Crystal; System; Functional; Remark; Result
P_Si + H near the SiO₂/Si(001) interface; 3.7 angstroms inside the silicon from interface 1; TASK; "one site in one model; a metastable level in HSE06; its depth differs with its charge; the same calculation in HSE06 missed its lab check"; Et − Ev (+2/+1), Si 0.02 eV
interstitial H near the interfaces of HfO₂ over SiO₂ on Si(110); 2.7 Å into the amorphous SiO2 from interface 4, the lower (110) face of Si against SiO2, bonded to 1 O at charge +1, bonded to 1 H at charge -1; TASK; "one site in one model; the defect moves or rebonds away from this site; its depth differs with its charge; the same calculation in HSE06 missed its lab check"; Et − Ev (+1/-1), Si 0.33 eV
an N dangling bond (backed by two Si) near the interface of Si3N4 on Si(111); 0.8 Å into the amorphous Si3N4 from interface 1; HISS; "one site in one model; one charge is only metastable; the glass itself may hold the carrier; a nearby site is lower; a lower state of another sort isn't counted; the same calculation in HSE06 missed its lab check"; Et − Ev (+1/0), Si -0.63 eV
an N vacancy near the interface of Si4O5N2 on Si(001); 2.1 Å into the amorphous Si4O5N2 from interface 1, at a site bonded to 3 Si; TASK; "one site in one model; the defect moves or rebonds away from this site; not converged with the cell's size; the same calculation in HSE06 missed its lab check"; Et − Ev (+1/0), Si 0.49 eV
HfO₂/Si(001) interface with a nearby oxygen vacancy; interface 2 (bottom Si(001) face against a-HfO₂), d = 2.6 Å into the HfO₂, site bonded to 3 Hf atoms; HSE06 hybrid DFT; "one site in one model; one charge is only metastable; the glass itself may hold the carrier; a lower structure may be missing; this method missed its lab check"; "Et − Ev (+2/+1), Si 1.31 eV; (+2/+1) charge transition level below the CBM of Si -0.18 eV; E(+2/+1) − EV, with EV of amorphous HfO₂ 4.09 eV; (+2/+1) charge transition level below the CBM of amorphous HfO₂ 1.47 eV"
an O vacancy near the interface of Hf0.5Zr0.5O2/SiO2 on Si(001); 2.3 Å into the amorphous SiO2 from interface 3, the second interface of SiO2 with Hf0.5Zr0.5O2, at a site bonded to 2 Si; r2SCAN meta-GGA; "one site in one model; one charge is only metastable; not converged with the cell's size; the same calculation in HSE06 missed its lab check"; Et − Ev (+1/0), Si -1.25 eV
near-interface dangling-bond defect on a Si atom bonded to three other Si atoms, in ZrO₂/SiO₂ on (001) silicon; top interface SiO₂/Si(001), no. 1, 0.6 Å on the Si side; r2SCAN meta-GGA; "one site in one model; one charge is only metastable; the same calculation in HSE06 failed its lab check"; Et − Ev (+1/0), Si -0.15 eV